| Crystal | Case | Functional | Remark | Result |
|---|---|---|---|---|
| a-HfO2 with a crystalline Ta3YN4 metal gate, interfacial oxygen 2 nm⁻² | - | r²SCAN | a learned potential made the glass | work function of the metal surface exposed by separating the interface 4.438 eV; unrelaxed W_sep 4.015 J m⁻² |
| TiAl3(001) on a tetragonal BaTiO3(110) substrate | - | r2SCAN+rVV10 | - | shortest interatomic distance across the interface 1.83 Å; dipole potential step across the interface 0.60 eV |
| HfN(100) on a TaON(11-1) substrate | - | r2SCAN+rVV10 | this method failed a lab check: work of separation | separation work 2.09 J m⁻² |
| Nb3Si(110) on a cubic LaAlO3(110) substrate | - | r2SCAN+rVV10 | this method failed a lab check: work of separation | separation work 2.38 J m⁻² |
| film of Ti3SiC2 on ZnTe(001) | - | r2SCAN with HSE06 band edges | this method failed a lab check: a barrier's change between two contacts on one III–V crystal; this method failed a lab check: a barrier's change between two nitrides or other such compounds on Si or Ge | n-SBH 0.92 eV; p-SBH 1.04 eV |
| a-HfSiO4 with a largely disordered Tl3Hf metal gate, interfacial oxygen 7 nm⁻² | - | r²SCAN | a learned potential made the glass; this method failed its lab check | EWF 4.577 eV |
| Pb(110) on a Cu2SiS3(010) substrate | - | r2SCAN+rVV10 | this method failed a lab check: work of separation | separation work 0.69 J m⁻² |
| a-ZrO2 with a crystalline Cr3Hf metal gate, interfacial oxygen 4.5 nm⁻² | - | r2SCAN with HSE06 band edges | a learned potential made the glass; doubtful | p-SBH 4.175 eV |
| 1L arsenene in contact with CoSi2(111) | - | r2SCAN+rVV10 with HSE06 band edges | this method failed a lab check: a barrier's change between two contacts, against spectra | n-SBH 0.823 eV; p-SBH 1.282 eV |
| In(101) on a WSe2(0001) substrate | - | r2SCAN+rVV10 | - | shortest interatomic distance across the interface 3.45 Å; dipole potential step across the interface 0.00 eV |
| film of Hf on AlN(000-1) | - | r²SCAN | - | interface energy E_int 0.42 J m⁻² |
| CuAl2(110) on a NbFeSb(110) substrate | - | r2SCAN+rVV10 | this method failed a lab check: work of separation | separation work 2.63 J m⁻² |
| InAlN (18.75% In)/AlGaN (31.25% Al), pseudomorphic on GaN(0001) | - | HSE06+SOC | - | conduction band step from In0.1875Al0.8125N to Al0.3125Ga0.6875N 0.038 eV; calculated band gap of Al0.3125Ga0.6875N 3.795 eV |
| Pm-3m NiAl(110) on Pnma LaYO3(001) | - | r2SCAN+rVV10 | - | shortest interatomic distance across the interface 1.82 Å; dipole potential step across the interface 2.15 eV |
| Sn-for-Ge/Si substitution at the NiSi0.5Ge0.5(010)/Si0.5Ge0.5(001) heterointerface | 1.62 × 10¹⁴ atoms per square centimeter | r²SCAN | an idealized interface; this method failed its lab check | relative energy E_rel at the germanium site in the 1st atomic plane of Si0.5Ge0.5 (main interface site taken as zero) 0.00 eV; energy relative to the main interface site (Ge site, third atomic layer of NiSi0.5Ge0.5) 0.19 eV; site energy when replacing germanium in the interior of NiSi0.5Ge0.5, with the main interface site taken as zero 0.35 eV |
| AgInS2(110)/CdSnP2(110) heterojunction | - | r2SCAN+rVV10 with HSE06 band edges | not checked against measurements | valence band step from CdSnP2 to AgInS2 -0.47 eV; conduction band step from CdSnP2 to AgInS2 -0.22 eV |
| Ge2Sb2Te5(0001)/cubic ZnS(110) heterojunction | - | r2SCAN+rVV10 with HSE06 band edges | - | valence band step from ZnS to Ge2Sb2Te5 1.58 eV; conduction band step from ZnS to Ge2Sb2Te5 -1.49 eV |
| AlGaAs2(112) [zincblende (110)]/AlInP2(112) [zincblende (110)] heterojunction, lattice match 2 | - | r2SCAN+rVV10 with HSE06 band edges | not checked against measurements | valence band step from AlInP2 to AlGaAs2 0.45 eV; conduction band step from AlInP2 to AlGaAs2 0.01 eV |
| H as an interstitial at the interface of Ti(0001) on 4H-SiC(0001) | 3.05×10¹⁴ per cm² | HSE06 | the contact is strongly strained; the reference site may not be converged; an idealized interface; the same calculation in r2SCAN failed its lab check on Si and Ge | impurity energy at the interface relative to the Ti interior -0.12 eV |
| Ti5Si3(10-10) contact to In2S3(001) | - | r2SCAN+rVV10 with HSE06 band edges | this method failed a lab check: a barrier's change between two metals on one substrate | n-SBH 0.05 eV; p-SBH 1.89 eV |
| SiC(110) [F-43m]/GaP(110) heterojunction | - | r2SCAN+rVV10 with HSE06 band edges | - | valence band step from GaP to SiC -0.91 eV; conduction band step from GaP to SiC -0.90 eV |
| Lu2Si2O7(110)/MgSe(100) heterojunction | - | r2SCAN+rVV10 with HSE06 band edges | - | valence band step from MgSe to Lu2Si2O7 -3.05 eV; conduction band step from MgSe to Lu2Si2O7 1.14 eV |
| AgScO2(0001) on a c-BN(110) substrate | - | r2SCAN+rVV10 | - | separation work 1.08 J m⁻²; shortest interatomic distance across the interface 2.09 Å; dipole potential step across the interface -0.79 eV |
| Bi2GeTe4(0001)/cubic ZrO2(111) heterojunction | - | r2SCAN+rVV10 with HSE06 band edges | - | valence band step from ZrO2 to Bi2GeTe4 2.95 eV |